Simulation summary

We ran r2SCAN meta-GGA on the (010) surface plane of titanium zinc oxide (Ti3ZnO) [Cmcm] (top layer a half-occupied layer of O, then Ti) and found that its surface energy σ is 2.1 J/m^2.
We ran r2SCAN+rVV10 on lithium plutonium bromide (LiPu3Br8) [R-3m] and found that its magnetic moment is 1.4 μB/atom.
We ran HSE06 hybrid DFT on the (10-14) surface plane of cesium terbium sulfide (CsTbS2) [R-3m] (top layer S, then CsTb, from the bulk band edges) (remark: 4f levels left out) and found that its IP is 5.0 eV.
We ran r2SCAN+rVV10 on the (100) surface of BaAg2SiSe4 [I-42m] (ending in 2 Se over BaAg2Si, from the bulk band edges) and found that its EA is 4.1 eV.